DFT results

N12 gives NaBaTeF [P4/nmm] a cell volume per atom of 27 Å3/atom.
LDA predicts that Pb₄ZnS₃Se₂ [I4mm] (remark: doubtful: the gap is so narrow that the bands may be crossed or inverted) has a calculated E_gap of 0.1 eV.
SOGGA predicts that BaSi2 [P63mc] has a DOS near EF (about ±0.2 eV) of 0.221 states/eV per atom.
PBEsol predicts that ordered Sn₀.₅Ge₀.₅O₂ [I-4m2] (under 15 GPa pressure) has a cell volume per atom of 11 Å3/atom.
PBEsol+DMFT gives Ru₄As₆BiP [Cm] a largest persistent d-electron local moment in the paramagnet of 0.070 Bohr magnetons and a largest instantaneous d-shell moment m_inst of 1.431 Bohr magnetons.
PET-OMat-S (machine-learned potential) predicts that Sc₄CuRuAg₄ [Cmmm] has a ΔHf of -0.3 eV atom⁻¹.
MACE-MPA-0 (machine-learned potential) predicts that BaSr₂Cu₃O₆ [C2/m] has a ΔHf of -1.8 eV atom⁻¹.
PBEsol predicts that AgLiHgSiTe₄ [I-4] has a single-crystal elastic constant C13 of 30.66 GPa, a single-crystal elastic constant C33 of 46.16 GPa, a single-crystal elastic constant C44 of 14.59 GPa, a polycrystalline Poisson's ratio ν (Hill average) of 0.346, a longitudinal wave velocity of the polycrystalline aggregate of 3.018 km s⁻¹ and an isotropic aggregate VS of 1.465 km s⁻¹.
PET-OMat-S+D3(BJ) (machine-learned potential) gives PSeCl [P3m1] (remark: without LO-TO splitting) a highest Γ-point phonon frequency of 391 cm-1.
MACE-MPA-0 (machine-learned potential) gives AuAlS2 [R-3m] a modulus of rigidity (Hill average) of 30.99 GPa, a Hill-averaged Young's modulus of 82.55 GPa, a single-crystal elastic constant C11 of 105.8 GPa, a single-crystal elastic constant C12 of 44.24 GPa, a single-crystal elastic constant C13 of 54.17 GPa and a single-crystal elastic constant C33 of 295.7 GPa.
PBEsol predicts that TiNbAl₂ [Pmn2₁] has a ΔHf of -0.3 eV atom⁻¹.
PBEsol gives Fr₂CuAgTiTe₄ [C222] a ΔHf of -0.7 eV atom⁻¹.
PBEsol predicts that ordered W₀.₇₅Mo₀.₂₅Si₂ [P4/mmm] has a single-crystal elastic constant C33 of 550.8 GPa, a single-crystal elastic constant C44 of 209.4 GPa, a polycrystalline Poisson's ratio ν (Hill average) of 0.168, a longitudinal wave velocity of the polycrystalline aggregate of 7.362 km s⁻¹, an isotropic aggregate VS of 4.652 km s⁻¹ and a Debye temperature (elastic) of 642.6 K.
PBEsol gives RuRhAl₂ [Fm-3m] a calculated E_gap of 0.0 eV.
EAM (force field) gives Au₅Ag [P-62m] (shear strain of +0.75% between the [0001] and [11-20] directions) (remark: without LO-TO splitting) a highest Γ-point phonon frequency of 139 cm-1.
PBEsol predicts that CsCd₂BO₃Cl₂ [R32] has a hole effective mass mh* harmonically averaged over directions of 2.098 m_e, a modulus of rigidity (Hill average) of 8.07 GPa, a Hill-averaged Young's modulus of 21.80 GPa, a single-crystal elastic constant C11 of 58.70 GPa, a single-crystal elastic constant C12 of 26.16 GPa and a single-crystal elastic constant C13 of 16.50 GPa.